Formula, Symmetry, Case, Method, Work function φ [eV]
Sr₂Rh₄PtB₄ (001) surface, "Fmmm, #69", "terminated by 2 B, with Sr beneath", DFT-r2SCAN, 2.1